DFT results

Formula  System  Method  Remark  Lower limit of log10 of the uptake-rate ratio Cu(111)/SiOCH at 150 °C  Orders of magnitude by which uptake on Cu(111) is faster than on SiOCH at 150 °C, upper limit
bare Cu(111) versus methylated amorphous SiO2 (a model of SiOCH), with 2.8 Si-CH3 and 1.4 OH per nm²  initial uptake of bis(ethylcyclopentadienyl)ruthenium after the inhibitor benzenethiol (100 Pa; a layer with a one-molecule gap in each cell wherever it stays), precursor at 10 Pa  transition-state theory on rev-vdW-DF2//r2SCAN+rVV10 (no better than guessing on published processes)  this method missed its lab check on sticking probabilities; first steps on ideal surfaces, not a film's selectivity; one patch of a glass that a learned potential made; the limits are for a further step that takes 1 s or no time; the slab may have a lower form; this approach missed its lab check on selectivity; uptake on Cu(111) may be too high; uptake on SiOCH may be too high  -13.2  -10.2